First-principles data

Formula  Symmetry  Case  Theory  Remark  Result  experiment
K2NbRuO6  Fm-3m  neutral H interstitial, 40-atom cell, from the pure elements  mBEEF  doubtful: it includes the strain energy of another functional's geometry  formation energy -0.4 eV  -
intermetallic MoRu₆  -  film, in (001) orientation,, slab thickness ca. 12 Å, Miller indices {210} in the underlying cubic lattice, Co substitution at the outermost Ru positions  r2SCAN  -  net magnetic moment 0.3 μB/atom  -
SrPS3  P21/c  Sb substituting for S (site 1 of 3), 1 in 24  HSE06  -  lattice constant a 6.870 Å; lattice constant b 7.749 Å; lattice constant c 11.53 Å; mean distance from the doped site to its nearest neighbour 2.471 Å; change in volume per atom 2.549 %  -
SrAg5  F-43m  Zr substituting for Sr, 1 in 4  r2SCAN  -  substitution energy 1.4 eV  -
protactinium phosphide (Pa₃P₄)  #220  neutral hydrogen at an interstitial site, 28-atom host supercell  HSE06  -  density of states within about 0.4 eV of the Fermi level 0.751 states/eV per atom  -
rutile tin dioxide(101)  #136  13.3 Å slab  PBEsol  -  electron affinity 6.5 eV  SnO2 (P42/mnm): electron affinity = 4.8 eV
Ba2Nb5O9  P4/mmm  Hf substituting for Ba, 1 in 4  PBEsol  -  substitution energy 4.9 eV  -
In12GaSn3  P4/mmm  neutral Ga interstitial, 32-atom cell, from the pure elements  r2SCAN  -  formation energy 0.4 eV  -
wurtzite ZnSe  P63mc  Zr substituting for Zn, 1 in 24  r2SCAN-L  doubtful: the moment doesn't fit the electron count, so bands are partly filled on this k-mesh  net spin moment of the cell 1.75 μB; largest spin moment on one atom 1.063 μB  -
mercury zinc sulfide (Hg₃ZnS₄)  #215  neutral vacant sulfur site, 32-atom host supercell  r2SCAN  -  mean outward shift of the defect site's first shell of neighbours -0.319 Å; largest shift of a host atom 0.661 Å  -
uranium molybdenum carbide (UMoC₂)  #62  (001)-oriented surface, 5.5 Å slab  r2SCAN+SOC  doubtful: it includes the strain energy of another functional's geometry  surface energy 3.1 J/m2  -
NaBi2NbO6  P21/c  (010) surface, 12.1 Å film  r2SCAN+D3(BJ)-ATM  -  electron affinity 3.0 eV  -